DFT results

hybrid DFT (HSE06) predicts that diffusion of the B interstitial or interstitialcy along the Σ9 (221)[1-10] symmetric tilt grain boundary in diamond-cubic Si (net charge 0 e) (remark: not checked against measurements) has a segregation energy from the same defect in bulk Si (negative if bound) of -1.21 eV.